DFT results

orthorhombic SnSiO₄ (space group Cmmm), +0.5% biaxial strain in the (001) plane
functional: rigid-ion Morse (force field)
elastic strain energy: 0.755 meV per atom
mean in-plane stress (negative in compression): 2.390 GPa

aluminum nitride
functional: PBEsol
G_VRH: 119.8 GPa
polycrystalline Young's modulus (Hill): 300.1 GPa
total energy with respect to the NaCl-type structure: -103.6 meV per atom
Poisson's ratio from the Hill-averaged bulk and shear moduli: 0.253
empirically estimated Vickers hardness: 18.09 GPa
experiment: shear modulus = 137 GPa (ceramic, 298 K, hot-pressed), Young's modulus = 310 GPa (ceramic, 99.8% pure), Poisson's ratio = 0.24 (ceramic, 298 K, hot-pressed), Vickers hardness = 12.06 GPa (wurtzite)

monoclinic GaAlSb₂ (space group Pm)
functional: HSE06@PBE
computed lowest direct band-gap energy E_dir: 1.092 eV

cubic Al₄PAs₃ (space group P-43m), +2% uniaxial strain along [001], other dimensions held
functional: PBEsol
⟨dNN⟩: 2.431 Å
minimum distance from Al to its nearest neighbors: 2.410 Å
first-shell Al bond distance (max.): 2.468 Å

hexagonal Na₆SbBi (space group P-6m2)
functional: LDA
remark: doubtful
lowest optical phonon frequency at Γ (imaginary shown as negative): 48.05 cm⁻¹

tetragonal KLaRu₂O₆ (space group P4/mmm), +3.6% shear strain between [110] and [001]
functional: AM05
remark: doubtful
largest on-site spin moment: 0.003 μ_B

orthorhombic Sr₂OCl₂ (space group Cmmm), on the lattice of Ba2OCl2
functional: r2SCAN
⟨dNN⟩: 2.819 Å
⟨d⟩ from the Sr site to its 2 NNs: 2.493 Å

InAl2P3 (space group P3m1), at 4 GPa
functional: GW (G0W0@LDA)
computed VBM–CBM gap: 1.78 eV

PbSn2SSe2 (space group P-3m1), -1.2% biaxial strain in the (11-20) plane
functional: PBEsol
remark: without LO-TO splitting
maximum zone-center phonon frequency (no LO-TO splitting): 202 cm⁻¹

orthorhombic CsInBrF₂ (space group Imm2)
functional: HSE06@PBE
computed VBM–CBM gap: 3.86 eV

orthorhombic disilicon dinitride oxide (space group Cmc2₁), +1% uniaxial strain along [001]
functional: MS2
computed VBM–CBM gap: 5.35 eV

hexagonal silicon carbide (space group P-6m2)
functional: PBEsol
electronic DOS in a window of about ±0.2 eV centered on the Fermi energy: 0.283 states/eV per atom
Fermi-surface average of vF: 10.85 10⁵ m/s
energy relative to the R3m phase: 1233 meV per atom

orthorhombic CoNiGeSi (space group Pmm2)
functional: SevenNet-l3i5 (machine-learned potential)
G_VRH: 45.72 GPa
polycrystalline Young's modulus (Hill): 125.6 GPa
Poisson's ratio from the Hill-averaged bulk and shear moduli: 0.374
vL (polycrystal): 5.556 km/s
transverse sound velocity vt of the polycrystalline aggregate: 2.492 km/s
elastic-constant Debye temperature TD: 362.4 K

Co2AgCu2 (space group C2/m), +2% uniaxial strain along [001], other dimensions held
functional: PBEsol
electronic DOS in a window of about ±0.2 eV centered on the Fermi energy: 0.942 states/eV per atom
spin polarization near the Fermi level: -66.31 %
largest on-site spin moment: 1.643 μ_B
elastic strain energy: 2.819 meV per atom
σ_uniaxial (tensile > 0): 4.029 GPa

VTaSe4 (space group P-6m2), -3% biaxial strain in the (0001) plane, other dimensions held
functional: PBE+D3(BJ)
⟨dNN⟩: 2.517 Å
minimum distance from V to its nearest neighbors: 2.470 Å
first-shell V bond distance (max.): 2.470 Å

monoclinic HfPtS₄ (space group P2/m), +1.6% biaxial strain in the (100) plane
functional: GLLB-SC
computed VBM–CBM gap: 0.98 eV

bismuth(III) telluride, sheet, +0.75% biaxial strain in its plane
functional: LDA
ionisation energy: 5.64 eV

orthorhombic tantala (space group Pmm2), +0.8% uniaxial strain along [010]
functional: PBE
a: 3.868 Å
lattice parameter b: 7.476 Å
c-axis length: 6.210 Å
mass per unit volume: 8.173 g/cm³
⟨dNN⟩: 1.951 Å
minimum distance from O to its nearest neighbors: 1.926 Å
experiment: unstrained Ta2O5 (L (β), orthorhombic, P21212): density = 8.31 g/cm³ (11-fold superstructure cell, X-ray density)

SrHfRu2Ge2 (space group Pmn21)
functional: PBEsol
electronic DOS in a window of about ±0.4 eV centered on the Fermi energy: 0.600 states/eV per atom

orthorhombic InBN₂ (space group Amm2)
functional: rev-vdW-DF2
mass per unit volume: 5.317 g/cm³
⟨dNN⟩: 1.651 Å
a: 5.752 Å
lattice parameter b: 2.816 Å
c-axis length: 17.78 Å
⟨d⟩ from the In site to its 3 NNs: 2.140 Å

tetragonal perovskite strontium hafnate
functional: HSE06
computed VBM–CBM gap: 5.71 eV
experiment: SrHfO3 (cubic perovskite, Pm-3m): band gap = 6.1 eV

trigonal Zn₆Te₅S (space group P31m)
functional: Stillinger-Weber (force field)
incompressibility: 66 GPa

tetragonal YAg₂ (space group I4/mmm), on the lattice of ScAg2
functional: PBE
electronic DOS in a window of about ±0.2 eV centered on the Fermi energy: 0.390 states/eV per atom
Fermi-surface average of vF: 5.907 10⁵ m/s

tungsten disulphide, sheet, +0.5% biaxial strain in its plane
functional: HSE06@PBE
computed VBM–CBM gap: 2.26 eV

hexagonal Mg₂PBr (space group P-6m2)
functional: PBEsol
hole effective mass (harmonic mean over directions): 0.581 m0
G_VRH: 13.54 GPa
polycrystalline Young's modulus (Hill): 37.04 GPa
elastic tensor component C11: 56.78 GPa
elastic tensor component C12: 49.22 GPa

tetragonal Al₂Au (space group I4/mcm)
functional: LDA
electronic DOS in a window of about ±0.4 eV centered on the Fermi energy: 0.341 states/eV per atom

tetragonal Fe₂Co₂N (space group P4/mmm)
functional: LAK
electronic DOS in a window of about ±0.2 eV centered on the Fermi energy: 0.485 states/eV per atom
spin polarization near the Fermi level: -79.55 %
largest on-site spin moment: 2.905 μ_B

Chevrel-phase Mo6InSe8 (space group R-3), +1% biaxial strain in the (0001) plane
functional: PBEsol
V/N: 20.7 A^3/atom

monoclinic GeVN₂F₂ (space group Pm)
functional: PET-OMat-S (machine-learned potential)
remark: without LO-TO splitting
maximum zone-center phonon frequency (no LO-TO splitting): 826 cm⁻¹

orthorhombic NbW₂MoSe₈ (space group Pmm2), -1.5% uniaxial strain along [001]
functional: PBE+D3(BJ)
remark: doubtful
electronic DOS in a window of about ±0.4 eV centered on the Fermi energy: 0.269 states/eV per atom

vacancy-ordered double perovskite potassium hexachlorotitanate (space group Fm-3m)
functional: PBEsol
remark: doubtful
hole effective mass (harmonic mean over directions): 1.357 m0

monoclinic AlGa₂N₃ (space group Cc), -1.5% uniaxial strain along [100]
functional: TASK
hole effective mass (harmonic mean over directions): 0.565 m0